Computed values

DFT (PBEsol) gives hcp Pt (+3% (0001) biaxial strain) an average DOS within approximately ±0.2 eV of the Fermi level of 2.256 states/eV per atom, a mean magnitude of the group velocity on the Fermi surface of 3.019 10⁵ m/s, a strain energy of 32.03 meV per atom and an average in-plane stress (tensile positive) of 9.045 GPa.

DFT (r2SCAN) predicts that tetragonal In$_2$CaSiGe (I4mm) (keeping the EuIn$_2$SiGe lattice) has an average DOS within approximately ±0.2 eV of the Fermi level of 0.364 states/eV per atom.

PBE+D3(BJ) predicts that hexagonal NbNiS$_4$ (P$\bar{6}$m2) (-1.2% (0001) biaxial strain) has an average DOS within approximately ±0.2 eV of the Fermi level of 0.569 states/eV per atom, a strain energy of 3.149 meV per atom and an average in-plane stress (tensile positive) of -2.056 GPa.

DFT (PBE) predicts that Ta2TiCN2 (Amm2) has an average DOS within approximately ±0.2 eV of the Fermi level of 0.490 states/eV per atom.

DFT (LDA) predicts that rhombohedral SnNiS$_3$ (R3m) has an average DOS within approximately ±0.2 eV of the Fermi level of 0.498 states/eV per atom.

revPBE predicts that monoclinic Ga$_4$Ru$_3$ (C2/m) has an average DOS within approximately ±0.2 eV of the Fermi level of 0.748 states/eV per atom.

rev-vdW-DF2 predicts that 1T-CrS$_2$ has an average DOS within approximately ±0.2 eV of the Fermi level of 0.663 states/eV per atom, a mean magnitude of the group velocity on the Fermi surface of 2.688 10⁵ m/s, a spin polarization near E$_F$ of 85.73 % and a largest local spin magnetic moment μ$_{spin}$ of 2.298 μB.

DFT (r2SCAN) predicts that tetragonal Mo$_2$Ta (I4/mmm) has an average DOS within approximately ±0.2 eV of the Fermi level of 0.390 states/eV per atom and a mean magnitude of the group velocity on the Fermi surface of 8.255 10⁵ m/s.

DFT (PBE) gives corundum-type Ti2O3 (R-3c) (remark: doubtful) an average DOS within approximately ±0.2 eV of the Fermi level of 0.421 states/eV per atom.

DFT (r2SCAN) gives PdCuAuSn (Pmm2) (-1.2% biaxial strain in the (100) plane) an average DOS within approximately ±0.2 eV of the Fermi level of 0.336 states/eV per atom, a strain energy of 2.440 meV per atom and an average in-plane stress (tensile positive) of -1.902 GPa.

PW91 predicts that trigonal AlIn$_5$Cu$_3$ (P3m1) has an average DOS within approximately ±0.2 eV of the Fermi level of 0.331 states/eV per atom.

RPBE predicts that tetragonal Pb$_2$Pd (I4/mcm) (P = 2 GPa) has an average DOS within approximately ±0.2 eV of the Fermi level of 0.477 states/eV per atom.

DFT (PBEsol) predicts that a two-dimensional (2D) nanosheet of FeI$_2$ has an average DOS within approximately ±0.2 eV of the Fermi level of 1.131 states/eV per atom, a spin polarization near E$_F$ of -97.53 % and a largest local spin magnetic moment μ$_{spin}$ of 3.358 μB.

LDA (VWN) gives cubic Zn$_3$Y (Fm$\bar{3}$m) (P = 3 GPa) an average DOS within approximately ±0.2 eV of the Fermi level of 0.279 states/eV per atom and a mean magnitude of the group velocity on the Fermi surface of 8.916 10⁵ m/s.

revTPSS gives orthorhombic ordered Ta$_{0.25}$Nb$_{0.75}$W (Cmmm) an average DOS within approximately ±0.2 eV of the Fermi level of 0.668 states/eV per atom.

DFT (PBEsol) gives trigonal Mo$_3$ZrC$_2$N$_2$ (P$\bar{3}$m1) (+1% (11$\bar{2}$0) biaxial strain) an average DOS within approximately ±0.2 eV of the Fermi level of 0.362 states/eV per atom, a strain energy of 4.065 meV per atom and an average in-plane stress (tensile positive) of 6.179 GPa.

PBE+D3(BJ) predicts that trigonal ZrTe$_2$ (P$\bar{3}$m1) (P = 6 GPa) has an average DOS within approximately ±0.2 eV of the Fermi level of 0.393 states/eV per atom, a mean magnitude of the group velocity on the Fermi surface of 5.810 10⁵ m/s, an orientationally averaged unscreened plasma frequency of 4.001 eV, a Drude plasma frequency for light polarized in the basal plane of 4.558 eV, an unscreened plasma frequency along c of 2.546 eV and a (ρλ)_avg over directions of 20.39 10⁻¹⁶ Ω m².

DFT (LDA) predicts that orthorhombic VLaLiAs$_2$ (Pmmm) (+2.4% (100) biaxial strain) has an average DOS within approximately ±0.2 eV of the Fermi level of 0.711 states/eV per atom, a spin polarization near E$_F$ of 28.47 % and a largest local spin magnetic moment μ$_{spin}$ of 1.591 μB.

DFT (PBE) predicts that hexagonal Li$_6$CTe (P$\bar{6}$m2) has an average DOS within approximately ±0.2 eV of the Fermi level of 0.109 states/eV per atom, an elastic tensor component C$_{11}$ of 5.12 GPa, an elastic tensor component C$_{12}$ of 87.79 GPa, an elastic tensor component C$_{13}$ of 1.31 GPa, an elastic tensor component C$_{33}$ of 76.48 GPa and an elastic tensor component C$_{44}$ of 6.56 GPa.

optB88-vdW gives monoclinic MoW$_2$GeSi$_5$ (Cm) (+3% strain along the [001] axis, no transverse cell relaxation) an average DOS within approximately ±0.2 eV of the Fermi level of 0.136 states/eV per atom, a strain energy of 13.95 meV per atom and a σ$_{uniaxial}$ (tensile > 0) of 10.16 GPa.

PW91 gives orthorhombic MnVZrSc (Pmmm) (remark: not the ground state) an average DOS within approximately ±0.2 eV of the Fermi level of 1.328 states/eV per atom, a mean magnitude of the group velocity on the Fermi surface of 2.480 10⁵ m/s, a spin polarization near E$_F$ of -37.82 % and a largest local spin magnetic moment μ$_{spin}$ of 1.871 μB.

DFT (PBEsol) gives Co3NiGeSi3 (Pm) (on the lattice of Pt3NiGeSi3) an average DOS within approximately ±0.2 eV of the Fermi level of 0.605 states/eV per atom.

DFT (PBEsol) predicts that ZnMnTe2 (P-3m1) (remark: not the ground state) has an average DOS within approximately ±0.2 eV of the Fermi level of 0.536 states/eV per atom, a mean magnitude of the group velocity on the Fermi surface of 4.147 10⁵ m/s, a spin polarization near E$_F$ of -0.21 % and a largest local spin magnetic moment μ$_{spin}$ of 3.990 μB.

r2SCAN+rVV10 predicts that RuSi2 (Fm-3m) has an average DOS within approximately ±0.2 eV of the Fermi level of 0.683 states/eV per atom and a mean magnitude of the group velocity on the Fermi surface of 6.164 10⁵ m/s.

DFT (PBEsol) gives monoclinic Li$_2$H$_2$PCl (Pm) (remark: doubtful) an average DOS within approximately ±0.2 eV of the Fermi level of 0.052 states/eV per atom.

r2SCAN+rVV10 gives tetragonal CoS (P4/nmm) an average DOS within approximately ±0.2 eV of the Fermi level of 0.620 states/eV per atom, a mean magnitude of the group velocity on the Fermi surface of 3.912 10⁵ m/s, a spin polarization near E$_F$ of 42.36 % and a largest local spin magnetic moment μ$_{spin}$ of 0.493 μB.

DFT (PBE) gives tetragonal Ga$_3$Ta (I4/mmm) an average DOS within approximately ±0.2 eV of the Fermi level of 0.196 states/eV per atom.

revPBE predicts that trigonal Ga$_2$NP (P3m1) (-3% (0001) biaxial strain) has an average DOS within approximately ±0.2 eV of the Fermi level of 0.094 states/eV per atom.

DFT (PBEsol) predicts that rhombohedral TiTaCSi (R3m) has an average DOS within approximately ±0.2 eV of the Fermi level of 0.613 states/eV per atom.

DFT (r2SCAN) gives tetragonal Ni$_2$YB$_2$C (I4/mmm) (P = 9 GPa) an average DOS within approximately ±0.2 eV of the Fermi level of 0.436 states/eV per atom.

PBE+D3(BJ) gives 1T-TiSe$_2$ an average DOS within approximately ±0.2 eV of the Fermi level of 0.313 states/eV per atom and a mean magnitude of the group velocity on the Fermi surface of 4.194 10⁵ m/s.

DFT (LDA) predicts that CrFeSeTe (P3m1) (remark: doubtful) has an average DOS within approximately ±0.2 eV of the Fermi level of 0.601 states/eV per atom and a spin polarization near E$_F$ of 54.47 %.